| formula | system | method | remark | +3/+1 CTL referenced to the VBM of amorphous Si3N4 [eV] |
|---|---|---|---|---|
| N vacancy near the interface of SiO2 on Si3N4 (model 2) | a-Si3N4 side of interface 1, d = 0.0 Å | r²SCAN | one site in one model; one charge is only metastable; the glass itself may hold the carrier; the defect moves or rebonds away from this site; includes a wider rearrangement of the stack; its rebonding leaves an atom further out short of a bond; an unsure charge correction; the same calculation in HSE06 missed its lab check | -0.13 |